DFT results

AlH2Cp adsorbed on Al-terminated θ-CuAl2(001) was studied in detailed balance with unit sticking on RPBE//rev-vdW-DF2 (remark: the same calculation in rev-vdW-DF2 missed its lab check on binding energies), where its log10 of the rate constant for desorption in s⁻¹ at 200 °C equals 6.4, its log10 of the rate constant for desorption in s⁻¹ at 300 °C equals 8.2 and its log10 of the rate constant for desorption in s⁻¹ at 400 °C equals 9.5. Within PBEsol ΔSCF on r²SCAN+rVV10 geometries, a C atom (bonded to 3 H and N; one of 2 alike) of intact adsorbed 1,3-dimethylimidazol-2-ylidene on adsorbate-free Cu(111) (adsorbed at a surface density of 1.14 × 10¹⁴ per cm²) (remark: its lab check passed, but had no case like this; the hole is probably overscreened in this small cell) is found to have a C 1s core-level binding energy relative to E_F (calibrated against one experimental peak) of 286.13 eV. Within DFT-r2SCAN, Co on Rh's site in Rh (Fm-3m) (remark: the same calculation in PBEsol missed its lab check) is found to have an elastic dipole P, with P_ij = P δ_ij (positive for expansion of the host) of -3.2 eV. Within RPBE//rev-vdW-DF2, BCl(ads) on Ru(0001) (remark: the same calculation in rev-vdW-DF2 missed its lab check) is found to have an E_form (ref. BH3(g), HCl(g), H2(g)) of -2.06 eV. Within RPBE at r²SCAN's lattice, F on O's site next to interstitial H in HfZrO4 (Pc) (polar orthorhombic phase, Hf and Zr in alternate (001) planes, charge -2, at a 3-fold site of O, C1 symmetry, local vibrational mode: the 3rd highest of 3) is found to have an ω_harm (96-site cell, 1 k-point) of 840 1/cm. Ir cluster with 4 atoms on W(110) (lowest-energy isomer identified, without surface reaction) was studied in RPBE (remark: the same calculation in r2SCAN+rVV10 missed its lab check), where its −E_form per atom of the adsorbed cluster, relative to isolated adatoms (positive = stable) equals 0.12 eV, its reaction energy for cluster(N) → cluster(N−1) + isolated adatom, all adsorbed equals 0.30 eV, its E/atom above the bulk metal equals -0.58 eV, its cohesive energy per atom of the adsorbed cluster, including its bonding to the surface, vs. free atoms (positive = bound) equals 7.11 eV and its splitting energy into 2-atom + 2-atom adsorbed clusters equals 0.59 eV. Within DFT-r2SCAN, Hf0.5Zr0.5O2:La (Pca2₁, 6.25% cation-site substitution, 1.56% of O sites vacant for charge balance) (in-plane lattice fixed to the polar phase's (111) plane at +3% biaxial strain, most stable orientation of this phase, one Hf15Zr15La2O63 special quasirandom structure) (remark: not checked against measurements) is found to have a shortest lattice parameter of the pseudocubic cell of 5.162 Å, a length of the middle pseudocubic axis of 5.171 Å and a longest pseudocubic axis of 5.350 Å. the reaction Ti(N(CH3)2)3(Cp)* + H* → Ti(N(CH3)2)3* + CpH* on Si-terminated C54-TiSi2(111) was studied in optB88-vdW//rev-vdW-DF2 (remark: the same calculation in rev-vdW-DF2 missed its lab check; the saddle is only one stage's, and another may be higher; DFT didn't follow the whole path), where its activation barrier with respect to the separately adsorbed reactants equals 1.95 eV. an adlayer of Cp on Mo/Si-terminated tetragonal MoSi2(110) (1.25 nm² cell) was studied in rev-vdW-DF2 (remark: not checked against measurements), where its average formation energy per adsorbate at a coverage of 0.8 nm⁻², relative to gas-phase CH4 and H2 equals 4.84 eV, its average formation energy per adsorbate at a coverage of 1.6 nm⁻², relative to gas-phase CH4 and H2 equals 4.94 eV, its average formation energy per adsorbate at a coverage of 2.4 nm⁻², relative to gas-phase CH4 and H2 equals 4.97 eV, its average formation energy per adsorbate at a coverage of 3.2 nm⁻², relative to gas-phase CH4 and H2 equals 5.14 eV, its average formation energy per adsorbate at a coverage of 4.0 nm⁻², relative to gas-phase CH4 and H2 equals 5.50 eV and its average formation energy per adsorbate at a coverage of 4.8 nm⁻², relative to gas-phase CH4 and H2 equals 5.75 eV. Within DFT-r2SCAN, an O vacancy with added N near the interface of amorphous HfO2 on amorphous InGa3Zn2O8 (5.8 Å into the amorphous HfO2 from interface 1) (remark: one site in one model; shallow levels aren't counted; includes a wider rearrangement of the stack) is found to have a stable charge state q at E_F = E_V (amorphous InGa3Zn2O8) of 4 e and a thermodynamically stable charge state for E_F at the a-InGa3Zn2O8 CBM of 2 e. Within rev-vdW-DF2, the reaction NiCp2* → Ni(cyclo[CCHCHCHCH])(Cp)* + H* on Ni/Si-terminated NiSi(111) precovered with 1.9 (Cp) per nm² (1.54 nm² cell) (remark: this method missed its lab check on clean surfaces' barriers) is found to have an E_TS − E_IS, with the adsorbed reactant as initial state of 1.04 eV and a change in transition-state energy from the clean surface, with both energies relative to the gas of 0.49 eV. The recoil ejection of Ge from the surface of bare (100) face of Si0.5Ge0.5 reconstructed into a p(2×2) pattern of tilted dimers (kick along the outward normal to the Ge atom, which has 1 Ge-Ge and 2 Ge-Si bonds to the surface and lies 0.01 Å below the highest atom, 1.22 nm² cell at 0 K) was studied in r²SCAN molecular dynamics (remark: not checked against measurements), where its threshold recoil energy E_th equals 7.58 eV and its threshold recoil energy / frozen-atom removal energy equals 1.34. Within r²SCAN+rVV10 on rescaled r²SCAN geometries, F at an interstitial site in Al2Pt (Fm-3m) (ground-state configuration, F adjacent to 2 Al and 1 Pt, for HF reacting to give dissolved F and free H2) (remark: not checked against measurements; a lower, broken-up form of the interstitial isn't counted) is found to have a dissolution energy neglecting zero-point vibrations of 0.98 eV and an impurity solution energy after r2SCAN zero-point correction of 0.92 eV. An O atom (of a hydroxyl; neighbours Zn at 1.97 Å (which has 4 O), In at 2.12 Å (6 O); H at 0.971 Å; 0.97 Å from the defect) at interstitial H (charge +1; as a hydroxyl; nearest metals Zn at 2.4 Å, In at 2.7 Å, Zn at 2.9 Å, Ga at 3.0 Å and Zn at 3.0 Å) in a-InGaZnO4 (cooling rate 3 K/ps) was studied in DFT-r2SCAN (remark: such values missed their lab check; a learned potential made the glass; includes a lasting rearrangement of the glass; the sign means little, as η is near 1), where its ¹⁷O quadrupole coupling C_Q (eQV_zz/h) equals 6.64 MHz and its quadrupolar asymmetry parameter η_Q equals 0.88. a substitutional nitrogen impurity (N_O) in an amorphous oxide of Ga and Zn in the atomic ratio 2:1 (on a threefold-coordinated O site with Ga neighbors at 1.89, 1.93 and 1.96 Å in the pristine host) was studied in HSE06 (relaxed in HSE06) (remark: a learned potential made the glass; not checked against measurements, and a related check on crystals missed; one site in one model; includes a lasting rearrangement of the glass), where its E_CBM - E(0/+) equals 1.27 eV, its E_CBM - E(-/0) equals 1.72 eV, its E(-/+) - E_VBM equals 1.29 eV, its E(0/+) - E_VBM equals 1.51 eV and its E(-/0) - E_VBM equals 1.07 eV. Within RPBE//rev-vdW-DF2, the reaction MoCl5(g) + 5/2 HCHO(g) → Mo(s) + 5/2 CO(g) + 5 HCl(g) (remark: this method missed its lab check, putting depositions too far uphill) is found to have an electronic contribution to the reaction energy of 1.36 eV, a reaction free energy at 200 °C with each gas at 1 bar of -1.56 eV, a reaction free energy at 300 °C with each gas at 1 bar of -2.08 eV and a reaction free energy at 400 °C with each gas at 1 bar of -2.60 eV. Within ωB97X-D3(BJ), gaseous BMe2(OH2) (name: aquadimethylboron) is found to have a Hirshfeld charge on B of -0.03 e, a sum of Hirshfeld atomic charges within each CH3 ligand of -0.14 e, a Hirshfeld charge on the aqua ligand of 0.31 e, a spin population (Hirshfeld) of the boron atom of 0.68, a Hirshfeld spin population of each methyl group bound to the central atom of 0.11 and a Hirshfeld spin population on the aqua ligand of 0.09. The reaction O-[C5H13O2Si]* + HfCl4 → O-HfCl3* + [C5H13O2Si]Cl* at a full inhibitor layer of trimethoxy(propyl)silane (bound by Si(nPr)(OMe)3 + H* → SiC5H13O2* + CH4O; 2.0 per nm²), less one molecule per cell, on OH-terminated amorphous TiO2 (4.1 OH nm⁻²) (surface cell area 1.46 nm², p = 10 Pa) was studied in transition-state theory on ωB97M-V//r²SCAN+rVV10 (remark: not checked against measurements; one patch of a glass that a learned potential made; with estimated vibrations), where its log10 of the rate constant from the adsorbed state in s⁻¹ at 250 °C equals -2.2. Within ωB97M-V/C-PCM//B3LYP-D4 with no outer waters, the aqueous equilibrium [CrO2F3]⁻ + HF ⇌ [CrOF4(OH)]⁻ (remark: not checked against measurements, and ωB97M-V/SMD's mean absolute error on binding constants is 8.1 log units) is found to have a log10 equilibrium constant (25 °C) of -22.8. Within DFT-HSE06, hexagonal InN is found to have an on-site force constant of In along the softest direction of 14.2 eV/Å², an on-site force constant of In along the intermediate principal axis of 15.1 eV/Å² and an on-site IFC of In (stiffest axis) of 15.1 eV/Å². the (-201) twin boundary in monoclinic ZrO2 was studied in DFT-PBEsol (remark: from thin grains and few k-points, so it can be tenths of an eV off), where its calculated bandgap equals 3.73 eV. Within ωB97M-V//ωB97X-D3(BJ), gaseous CH2=C=O (name: ketene) is found to have a VIE of 9.74 eV and an adiabatic ionization energy of 9.55 eV. Mo at an interstitial site in gamma-InSe was studied in r²SCAN+rVV10 (remark: this charge state isn't settled), where its nearest-neighbor Mo-Se distance (charge state +3) equals 2.69 Å, its nearest-neighbor Mo-Se distance (charge state +2) equals 2.69 Å, its nearest-neighbor Mo-Se distance (charge state +1) equals 2.71 Å and its nearest-neighbor Mo-In distance (charge state -1) equals 2.71 Å. Within LAK + defect scattering theory, O at an interstitial site in Ti5Si3 (P63/mcm) (remark: not checked against measurements; only the initial slope, as a whole at.% may add far less; may not be converged with the cell's size) is found to have an isotropic average of the dilute-limit defect resistivity per at.% of 12.9 μΩ cm per at.%. the gas-phase reaction GaMe3(py) → GaMe3 + pyridine (py: pyridine) was studied in r²SCAN-D4//PBE0-D3(BJ) (remark: this method missed its lab check), where its BDE_298 equals 79.7 kJ/mol. Within r²SCAN+rVV10, the band of the bend of OH bonded to two Hf (mixed with the Hf-O stretch of OH bonded to two Hf; the 3rd highest in wavenumber of 3 such; one mode per cell) at the reacting site before the step O-HfCl3* + H2O → O-HfCl2(OH)* + HCl (earlier: HfCl4 binds at O-H and loses Cl as HCl) on hydroxylated monoclinic HfO2(-111) with terminal and bridging OH densities of 2.3 and 2.3 nm⁻² respectively (1.3 nm² surface cell) (remark: such values missed their lab check in r2SCAN+rVV10) is found to have a harmonic vibrational frequency of 490 1/cm and a harmonic vibrational frequency upon H-to-D isotopic substitution of 384 1/cm. Within DFT-r2SCAN, interstitial Ru in Ta4N3 (I4/mmm) (an ordered alloy) is found to have a Ru Bader charge of -1.42 e, a local magnetic moment on Ru of 0.0 Bohr magnetons, a V_rel of 16.7 Å3 and a d_min(Ru-Ta) of 2.30 Å. Within ωB97M-V//ωB97X-D3(BJ), gaseous Mo(HCOO)(OH)Cl2 (remark: the singlet is spin-contaminated, so the true gap may be twice this) is found to have a singlet–triplet gap (E_S − E_T) of 36.1 kJ/mol. Within r²SCAN with HSE06 band edges, In on Te's site in alpha-TeO2 (P41212) (in the growth that favours it most, with chemical potentials relative to the elements of -3.34 eV for In and -0.97 eV for Te) (remark: the defect may not keep this charge in a larger cell; not checked against measurements) is found to have a formation energy E_f of the defect with charge -4 for a Fermi level at the top of the valence band of 14.27 eV. Within HSE06 on r²SCAN+rVV10 geometries, a (001) superlattice of anatase TiO2 and GeO2 (2 and 2 cation planes in turn, stress-free) (remark: not checked against measurements) is found to have an energy relative to 0.5 anatase TiO2 + 0.5 rutile GeO2 of 137.5 meV per formula unit. Within HSE06 ΔSCF on r²SCAN geometries, an O atom (neighbours In at 2.06 Å (which has 5 O), In at 2.17 Å (5 O), In at 2.23 Å (5 O), In at 2.45 Å (6 O)) in amorphous In2O3 (defect-free, quenched sample 2) (remark: not checked against measurements; a learned potential made the glass) is found to have an oxygen 1s core-level binding energy minus its mean value in the film without defects of 0.22 eV. Within scalar-relativistic LDA, the rhenium–platinum neutral-atom pair in isolation (lowest state found, impact parameter b = 0, vs. E_cm) (remark: not checked against measurements; lacks spin-orbit coupling, which matters here) is found to have a closest-approach distance at 1 eV of 1.777 Å, a closest-approach distance at 3 eV of 1.725 Å, a closest-approach distance at 10 eV of 1.606 Å, a closest-approach distance at 30 eV of 1.442 Å and a closest-approach distance at 100 eV of 1.219 Å.